DFT results

LaBi3 (Pm-3m), (111) surface, 8.7 Å film | r2SCAN meta-GGA (remark: doubtful: it includes the strain energy of another functional's geometry) | surface energy σ 0.40 J/m^2
zinc metal (Zn), thin (10-10)-oriented layer, thickness ≈ 11 Å, Mg substituted for the outermost Zn | DFT (PBEsol) | E_vac − EF 3.78 eV
hcp Mg (P63/mmc) | DFT-LDA (remark: doubtful) | average band velocity magnitude at EF 9.374 10⁵ m/s
Ag (Fm-3m), (001) surface, 12.2 Å film | EAM (force field) | surface energy σ 0.70 J/m^2 [experiment: Ag (Fm-3m): mean surface energy 1.14 J/m² (crystal-vapor)]
tetragonal tungsten silicide (001), film thickness 11.7 Å | DFT (PBEsol) | avg. NN distance rNN 2.562 Å | film thickness measured between the outermost atomic centers 10.29 Å | closest atom–atom distance 2.534 Å
As3BrCl2Zn6 (10-10) (No. 157), film thickness 12.3 Å | DFT (PBEsol) | ionization energy 4.89 eV
In4N3P (No. 25) | r2SCAN+D4 | calculated HOMO-LUMO gap 0.000 eV
Cd2ZnTe3 (Cmc21) | bond-order (force field) | average volume per atom 31.7 Å³/atom